Computed values

threefold-coordinated (sp²) amorphous BN, reaction B-N + HF → B-F + H-N of one molecule with one B-N bond, product state at one 1.46 Å bond chosen for a low-energy transition state, attacked B bonded to 3 N, leaving N bonded to 3 B at 95° and 139° to that bond by r²SCAN+rVV10 (remark: the glass is a bond-switching model; other bonds change too) => atoms-in-molecules (AIM) charge on the B undergoing attack 2.36 e, Bader effective charge of the departing N atom -1.94 e, atoms-in-molecules (AIM) net charge of the molecule's fluorine -0.87 e, q_Bader(transferred H) 0.44 e
amorphous In-Zn oxide (In:Zn = 1:1), O atom (neighbours Zn at 2.00 Å (which has 3 O), Zn at 2.02 Å (5 O), In at 2.06 Å (5 O), In at 2.14 Å (5 O); 2.75 Å from the defect) at an O vacancy holding one H (charge +1; as H on metal; the missing O was bonded to 3 In and 1 Zn; nearest metals Zn at 1.9 Å, In at 2.2 Å, In at 2.6 Å, In at 2.7 Å and Zn at 2.7 Å) by HSE06 on r²SCAN geometries (remark: such values missed their lab check; a learned potential made the glass) => ¹⁷O C_Q -2.47 MHz, EFG asymmetry parameter η 0.85
reaction SeH(SH)(g) → Se(SH)(g) + H(g) by PBE0-D3(BJ)//ωB97X-D3(BJ) (remark: not checked against measurements) => bond dissociation energy D_0 2.74 eV
Ta2N [P-31m], Cl migration by the interstitial mechanism, at rest Cl takes a site of N and pushes that atom out by PBEsol on rescaled r²SCAN geometries (remark: not checked against measurements; the lowest interstitial has a host atom off its site, which may take a high barrier to reach; the small cell strains the saddle, raising its energy; reaching this path from the most stable site may cost more) => migration barrier for 3D diffusion without ZPE correction 2.25 eV, energy barrier to diffusion in 3D with zero-point vibrational energy from r2SCAN 2.24 eV
RhF5(ads) → RhF4(ads) + F(ads) on RhAl(110) with mixed Al/Rh termination by rev-vdW-DF2 (remark: this method puts whole depositions too far uphill) => reaction energy E_rxn, non-interacting separate adsorbates -1.76 eV
isolated system of one neutral aluminum atom and one neutral osmium atom, zero of energy at infinitely separated atoms, lowest electronic state obtained by scalar-relativistic LDA (remark: not checked against measurements; lacks spin-orbit coupling, which matters here) => pair potential V(r) at r = 0.9 Å 173.9 eV, pair potential V(r) at r = 1 Å 108.1 eV, pair potential V(r) at r = 1.1 Å 67.24 eV, pair potential V(r) at r = 1.2 Å 42.09 eV, pair potential V(r) at r = 1.3 Å 26.37 eV, pair potential V(r) at r = 1.4 Å 15.89 eV
amorphous Si3N4 with NH2 and NH site densities of 4.3 and 4.3 nm⁻², respectively, vs. amorphous SiO2 with an OH site density of 4.1 nm⁻², initial uptake of tetrakis(dimethylamido)molybdenum with no inhibitor, gas-phase precursor at a pressure of 10 Pa by transition-state theory on optB88-vdW//r²SCAN+rVV10 (no better than guessing on published processes) (remark: r2SCAN+rVV10 missed its lab check on sticking probabilities; first steps on ideal surfaces, not a film's selectivity; one patch of a glass that a learned potential made; the reference surface relaxed to a lower form; the slab has a lower form; this approach missed its lab check on selectivity; uptake on SiO2 may be too high) => base-10 logarithm of the uptake rate on Si3N4 normalized to that on SiO2 at 150 °C -3.6, base-10 logarithm of the uptake rate on Si3N4 normalized to that on SiO2 at 250 °C -4.2, base-10 logarithm of the uptake rate on Si3N4 normalized to that on SiO2 at 350 °C -4.6
Mo(C6H6)* ⟶ Mo* + C6H6* dissociation on the Si-terminated (112) facet of MoSi2 (tetragonal phase) by harmonic transition-state theory on optB88-vdW//rev-vdW-DF2 (remark: the same calculation in rev-vdW-DF2 missed its lab check on barriers; only an estimate, as no saddle converged) => log10(k_f/s⁻¹) at 200 °C -6.2, log10(k_f/s⁻¹) at 300 °C -2.7, log10(k_f/s⁻¹) at 400 °C -0.2, 300 °C reverse rate constant per site at unit coverages, log10(k/s⁻¹) 11.3
isolated system of one neutral iron atom and one neutral mercury atom, zero of energy at infinitely separated atoms, lowest electronic state obtained by scalar-relativistic Hartree-Fock (remark: not checked against measurements) => pair potential V(r) at r = 1.4 Å 37.24 eV, pair potential V(r) at r = 1.5 Å 25.48 eV, pair potential V(r) at r = 1.6 Å 17.64 eV, pair potential V(r) at r = 1.8 Å 8.733 eV, pair potential V(r) at r = 2 Å 4.482 eV, pair potential V(r) at r = 2.2 Å 2.506 eV
amorphous SiO2 with 4.1 OH per 100 Å² of surface, reaction O-H* + MoO2Cl2 → O-MoO2Cl* + HCl at a full inhibitor layer of butylphosphonic acid (bound by BuPO3H2 + OH* → PC4H10O3* + H2O; 3.4 per nm²), less one molecule per cell,, 1.45 nm² supercell by ωB97M-V//r²SCAN+rVV10 (remark: not checked against measurements; one patch of a glass that a learned potential made; the slab has a lower form) => reaction energy to the adsorbed products, relative to the separated reactants -0.40 eV
polar orthorhombic (Pca21) HfO2 with La on 12.5% of the cation sites, Ce on 6.25% of the cation sites and compensating vacancies on 3.12% of the O sites, stress-free, one quasi-random Hf26La4Ce2O62 cell, single domain, axis 1 the long one and 3 along the polarization as counted from fluorite by DFT-HSE06 (remark: not checked against measurements; the polar phase is strongly distorted) => elastic modulus C11 307 GPa, elastic modulus C22 376 GPa, elastic modulus C33 372 GPa, elastic modulus C23 129 GPa, elastic modulus C13 96 GPa, elastic modulus C12 114 GPa
O interstitial in an amorphous In-Ga mixed oxide (In:Ga = 3:1 by moles of metal), site whose q = 0 relaxed structure is a peroxide, In–O distances 2.23 and 2.24 Å to one O and 2.07 and 2.17 Å to its partner, n-type limit with E_F at the CBM, ½O2 reservoir by DFT-HSE06 (remark: a learned potential made the glass; not checked against measurements, and a related check on crystals missed; one site in one model) => ΔE_f (charge 0) 0.84 eV, ΔE_f (charge -2) -0.49 eV
silicon dangling bond back-bonded to three nitrogen atoms near the interface of Si3N4 on polar Al0.25Ga0.75N faces, 5.1 Å into the amorphous Si3N4 from interface 2, the N face, (000-1), of Al0.25Ga0.75N against Si3N4, total charge 0, reaction: Si• + H2 → Si-H + H by RPBE + transition-state theory with a kT/h prefactor (remark: one path at one site in one model; not checked against measurements) => common logarithm of the forward rate coefficient in s⁻¹, with zero-point correction, at 125 °C 7.9, common logarithm of the forward rate coefficient in s⁻¹, with zero-point correction, at 400 °C 10.2
non-crystalline Ga-Zn oxide of metal composition Ga:Zn = 1:5, Zn atom (neighbours O at 1.89, 2.00, 2.01 and 2.05 Å; nearest metal Zn at 2.82 Å; 2.89 Å from the defect) at interstitial H (charge 0; as H on metal; nearest metals Zn at 1.8 Å, Zn at 1.8 Å, Zn at 2.7 Å, Zn at 2.9 Å and Zn at 2.9 Å) by HSE06 on r²SCAN geometries (remark: a learned potential made the glass; the isotropic part lacks core polarization; this form is never the stable one in HSE06) => a_iso(⁶⁷Zn) -4.8 MHz, zinc-67 principal hyperfine parameter A of smallest magnitude -4.5 MHz, zinc-67 principal hyperfine parameter A of intermediate magnitude -4.9 MHz, largest-magnitude ⁶⁷Zn A-tensor principal component -5.0 MHz
the gas-phase reaction MoOF4 + SiH(OSiH3)3 → MoH(O)F3 + SiF(OSiH3)3, second reactant: a molecular model of a hydride; surface modeled: silica by ωB97X-D3(BJ) => Δ_rS(298 K, 1 bar) 16.7 J/(mol K), ΔZPE_rxn -1.1 kJ mol⁻¹
ligand dissociation step Al[MeC(NiPr)2]Cl2* → AlCl2* + MeC(NiPr)2* on the Al/Ni-terminated (110) facet of NiAl, iPr-amd: N,N'-diisopropylacetamidinate by RPBE//rev-vdW-DF2 (remark: the reactant is unbound in this method, so this means little) => activation barrier relative to the adsorbed reactant 0.63 eV
the gas-phase dissociation IrMeCl3⁺ → IrCl3 + CH3⁺ by ωB97M-V//ωB97X-D3(BJ) (remark: not checked against measurements) => energy of dissociation at 0 K 3.01 eV
gaseous Sn2(OiPr)2Cl2, from the crystal with space group P21/c, 2 formula units per primitive cell by rev-vdW-DF2 => electric dipole moment 0.00 D, minimum harmonic wave number 14 1/cm, mean bond length ⟨d(Sn–Cl)⟩ 2.444 Å, mean bond length ⟨d(Sn–O)⟩ 2.171 Å
polar orthorhombic (Pca21) HfO2 with Sc on 3.12% of the cation sites and F on 1.56% of the anion sites, stress-free, one quasi-random Hf31ScO63F cell by DFT-PBEsol (remark: not checked against measurements) => Hill-averaged bulk modulus 219 GPa, G_VRH 112 GPa
reaction Ru(acac)* + O* → Ru* + CH3C(O)2CHC(CH3)O* on Ru(0001), acac: acetylacetonate by r²SCAN+rVV10//rev-vdW-DF2 (remark: the same calculation in rev-vdW-DF2 missed its lab check; the saddle is only one stage's, and another may be higher; DFT didn't follow the whole path) => E_a relative to separately adsorbed reactants 1.74 eV
perovskite phase of PbTiO3, (001)-oriented film under -1% biaxial strain, monoclinic Cm phase, pseudocubic axes with a ≤ b by DFT-PBEsol (remark: the same calculation in r2SCAN+rVV10 missed its lab check; functionals give different space groups; the cell is polar, so this may be a frozen ferroelectric's response; r2SCAN+rVV10 missed a lab check of how strain shifts anatase's soft mode) => frequency of the soft mode polarized along a 53 1/cm, soft phonon frequency for polarization along b 53 1/cm, soft phonon frequency for polarization along c 54 1/cm, soft-mode fraction of the ionic dielectric constant along a 0.60, fractional soft-mode contribution to ε_ion along b 0.60, soft-mode fraction of the ionic dielectric tensor component ε_ion,cc 0.83
gas-phase reaction Sn(OiPr)4 + HF → SnF(OiPr)3 + iPrOH by PBE0-D3(BJ) => magnitude of the imaginary vibrational frequency at the first-order saddle point 345 1/cm, F-H distance of the breaking bond at the TS 1.110 Å, Sn-O distance of the breaking bond at the TS 2.050 Å, TS O-H bond distance (bond being made) 1.236 Å, TS Sn-F bond distance (bond being made) 2.312 Å
lone Ca atom on a one-layer-thick, defect-free h-BN membrane without a substrate, initial adsorption site, periodic layer of 72 atoms per supercell by r²SCAN+rVV10 => HOMO energy relative to the vacuum level on the atom's side -3.71 eV, E_LUMO − E_vac (atom side) -1.71 eV
an adatom of Cu on free-standing monolayer 1T-PtSe2 by DFT-HSE06 (remark: not checked against measurements) => binding energy of the free neutral atom to the sheet (positive if bound) 1.50 eV
cubic AlAs (aluminium arsenide) [F-43m], extrinsic SF on (111), repeat distance 52 Å by HSE06 on r²SCAN geometries => calculated bandgap of the fault-free crystal 2.088 eV
SiI3OC(CH3)(CHC(CH3)(O)) adsorbed on the Si termination of IrSi(011) (unit cell with b < a < c) by rev-vdW-DF2 (remark: a lower, chelated state may have been missed) => smallest bond length between O of the adsorbate and Si of the surface 1.70 Å, smallest bond length between C of the adsorbate and Si of the surface 1.97 Å, smallest bond length between I of the adsorbate and Si of the surface 2.91 Å, smallest bond length between I of the adsorbate and Ir of the surface 2.85 Å, length of the longest C-C bond within the adsorbed species 1.52 Å, longest C–O bond in the adsorbed species 1.46 Å
Mn adatom on a free-standing 1T-SnS2 monolayer containing a single top-layer S vacancy by r²SCAN+rVV10 (remark: not checked against measurements; a trap on the path costs more to leave; from below, a trap on the path costs more to leave; assumes that the spin changes freely) => E_b(top→bottom) through the sheet, referenced to the landing site 0.89 eV, E_a for penetration of the sheet from below, from the landing site 1.58 eV
interstitial N in a stack of monoclinic HfO2(010) between Mo(110) electrodes, 1.4 Å from the electrode's outer plane at interface 1, 9.4×10¹³ per cm² by DFT-PBEsol (remark: one site in one model; not checked against measurements) => defect formation energy at the electrode Fermi level, referenced to N2 molecules -2.85 eV
a-Si3N4 with 4.3 NH2/nm² and 4.3 NH/nm², reaction [C2H4S2]H* + HfCl4 → [C2H4S2]HfCl3* + HCl at a full inhibitor layer of 1,2-ethanedithiol (bound by ethanedithiol + NH2* → C2H5S2* + NH3; 3.4 per nm²), less one molecule per cell,, 1.16 nm² supercell, gas pressure 10 Pa by transition-state theory on rev-vdW-DF2//r²SCAN+rVV10 (remark: not checked against measurements; its edge-sharing tetrahedra may be unusually reactive; one patch of a glass that a learned potential made; the reference layer relaxed to a lower form; the slab has a lower form; with estimated vibrations) => activation energy from the local Arrhenius slope for gaseous product desorption at 250 °C 0.43 eV, lg(k_des/s⁻¹) for gaseous product desorption, T = 250 °C 11.7
EtSH adsorbed on fluorinated bixbyite In2O3(111), with 3.4 bridging F per nm², undissociated, 0.56 molecules/nm² by ωB97M-V//r²SCAN+rVV10 (remark: not checked against measurements) => binding energy to the surface (negative if bound) -1.11 eV
rutile tin(IV) oxide, vacancy on the O sublattice neighboring Al at the Sn position, charge +2, spin 1/2, about Cs symmetry, nucleus: O with 1 Al at 2.03 Å and 2 Sn at 2.24 to 2.26 Å, with the most spin by r²SCAN on HSE06 geometries => ¹⁷O quadrupolar coupling constant C_Q -9.64 MHz, spin density integrated over the atom's Voronoi cell 0.732 electrons
substitutional defect As_Sn in an unsupported 1T-SnS2 sheet one monolayer thick by rev-vdW-DF2 (remark: not checked against measurements) => neutral defect formation energy (solid arsenic and α-tin references) 1.65 eV